Computed values

Ca5Ba in C2/m, (010) surface, slab thickness = 12.0 Å; r²SCAN; calculated bandgap: 0.00 eV